Simulation summary

| Formula | Symmetry | Case | Functional | Surface energy [J/m²] |
|---|---|---|---|---|
| YVO3 | Pnma | (001) surface | r²SCAN | 1.6 |
| silicon pyrophosphate | P63/m | (21-30)-oriented surface | r²SCAN | 1.1 |
| Ti7Al6 | R-3m | (20-25) surface | r²SCAN | 1.8 |
| Mn5V3Ti4 | Amm2 | (1 0 2)-oriented surface | r²SCAN | 2.5 |